Computed values

crystal & symmetry & case & method & result \\
\hline
MgPd2Zr & P4/mmm & - & DFT-PBEsol & electronic DOS in a window of about ±0.2 eV centered on the Fermi energy 0.773 states/eV per atom; mean Fermi speed 3.906 10⁵ m/s; total energy with respect to the Fm-3m structure 27.15 meV/atom \\
AlCu2InO4 & R-3m & constrained to the Cu2InGaO4 lattice & DFT-HSE06 & bulk modulus 131 GPa \\